Compound; Symmetry; System; Method; Remark; Result
Mn2P; P-62m; no spin; WC; doubtful: the average over energy may be far from the value at the Fermi level itself, and can even change the other way; D(E) averaged from about 0.2 eV below to about 0.2 eV above EF 1.098 states/eV per atom
TaP; P6_3/mmc; under 7.5 GPa; PBEsol; -; "D(E) averaged from about 0.2 eV below to about 0.2 eV above EF 0.319 states/eV per atom; average band velocity magnitude at EF 3.969 10⁵ m/s"
TiAl; Cmcm; constrained to the HfAl lattice; PBE; -; "D(E) averaged from about 0.2 eV below to about 0.2 eV above EF 0.906 states/eV per atom; average band velocity magnitude at EF 3.110 10⁵ m/s"
HfZr; P-6m2; -; MS2; -; "D(E) averaged from about 0.2 eV below to about 0.2 eV above EF 0.811 states/eV per atom; average band velocity magnitude at EF 3.516 10⁵ m/s"
ZrOs; Pm-3m; -; WC; -; "D(E) averaged from about 0.2 eV below to about 0.2 eV above EF 0.202 states/eV per atom; average band velocity magnitude at EF 9.110 10⁵ m/s; unscreened plasma energy averaged over polarisation directions 4.956 eV; (ρλ)_avg over directions 17.88 10⁻¹⁶ Ω m²"
rock-salt CdSe; -; -; LDA (VWN); doubtful; D(E) averaged from about 0.2 eV below to about 0.2 eV above EF 0.241 states/eV per atom
SrCaFeNbO6; F-43m; under 20 GPa; revTPSS; -; "D(E) averaged from about 0.2 eV below to about 0.2 eV above EF 0.346 states/eV per atom; degree of spin polarisation around EF -100 %; largest on-site spin moment 0.908 Bohr magnetons"
LaRhSi3; I4mm; constrained to the LaRhGe3 lattice; rSCAN; -; D(E) averaged from about 0.2 eV below to about 0.2 eV above EF 0.345 states/eV per atom
W2PtNi; Pmmm; +1.5% (001) biaxial strain, out-of-plane dimension fixed; PBE; -; "D(E) averaged from about 0.2 eV below to about 0.2 eV above EF 0.841 states/eV per atom; average band velocity magnitude at EF 3.420 10⁵ m/s; elastic strain energy 13.29 meV atom⁻¹; mean in-plane stress σ∥ (positive = tensile) 9.295 GPa"
PtPd2; P-3m1; -; PBEsol; -; "D(E) averaged from about 0.2 eV below to about 0.2 eV above EF 1.949 states/eV per atom; average band velocity magnitude at EF 3.111 10⁵ m/s"
TiCrC2; R-3m; uniaxial strain ∥ [0001]: -3.6%; r2SCAN; -; "D(E) averaged from about 0.2 eV below to about 0.2 eV above EF 0.536 states/eV per atom; average band velocity magnitude at EF 2.864 10⁵ m/s; elastic strain energy 19.84 meV atom⁻¹; uniaxial stress σ (positive in tension) -18.84 GPa"
Pb2ZrRuO6; Fm-3m; -; WC; -; "D(E) averaged from about 0.2 eV below to about 0.2 eV above EF 0.289 states/eV per atom; degree of spin polarisation around EF -78.48 %; largest on-site spin moment 1.212 Bohr magnetons"